Simulation summary

CsCr2OsO6 [P6322] by PBEsol with spin-orbit coupling in second variation -> μ_orb of the most magnetic atom (PBEsol) -0.034 μ_B